Calculated properties

Compound, Symmetry, Functional, Remark, Energy of mixing from MgAlPO5 and MgInPO5 in the P21/c structure [meV/atom]
Mg4AlIn3P4O20, P1, PBEsol, doubtful: the cell and its end members may not have kept one structure, 17.56